Computed values

Task: estimate the HSE06 on r²SCAN geometries result for an In atom (bonded to 5 O; 3.55 Å from the defect) at an O vacancy (charge 0; the missing O was bonded to 1 In, 1 Ga and 2 Zn; nearest metals Ga at 1.5 Å, In at 1.9 Å, Zn at 2.2 Å, Zn at 2.5 Å and In at 3.5 Å) in a-InGaZnO4 cooled at a rate of 270 × 10¹² K/s (remark: such values missed their lab check, which had only other elements; a learned potential made the glass).
Answer: quadrupole coupling C_Q of ¹¹⁵In -121 MHz